DFT results

Crystal & Space group & Case & Theory & Result \\
\hline
ordered Cd0.875Zn0.125Te & F-43m, cubic & - & r2SCAN+rVV10 & shear modulus μ 15 GPa; Young's modulus of elasticity 39 GPa \\
Ir4KO24Sr7Ta4 & P-1, triclinic & Va_O⁰, μ_O at the O-rich limit & r2SCAN & E_f 4.29 eV \\